First-principles data

amorphous-phase InGaZnO4, Ga atom (bonded to 5 O; 3.91 Å from the defect) at an O vacancy holding one H (charge +1; as H on metal; the missing O was bonded to 3 In and 1 Zn; nearest metals Zn at 1.8 Å, In at 2.2 Å, In at 2.3 Å, In at 2.5 Å and Zn at 3.0 Å) by DFT (r2SCAN) (remark: such values missed their lab check; a learned potential made the glass) => quadrupole coupling C_Q of ⁷¹Ga 10.7 MHz, field-gradient asymmetry η 0.09
dehydrated amorphous SiO2 with 1.4 free OH groups per nm² and strained, exposed Si atoms, reaction [C4H9S]* + HfCl4 → Cl* + [C4H9S]HfCl3 at a full inhibitor layer of butanethiol (bound by BuSH → C4H9S* + H*; 0.7 per nm²), 1.45 nm² cell, gas at 10 Pa by transition-state theory on HSE06-D3(BJ)//r2SCAN+rVV10 (remark: not checked against measurements; one patch of a glass that a learned potential made; the slab has a lower form; with estimated vibrations) => log10 of the rate constant of the reaction from the adsorbed state in s⁻¹ (250 °C) -2.5